Simulation summary

Task: estimate the DFT (r2SCAN) result for hexagonal GdPt2Pb [P6_3/mmc, hexagonal] (remark: the magnetic order is undecided).
Answer: net magnetization 1.80 μ_B/atom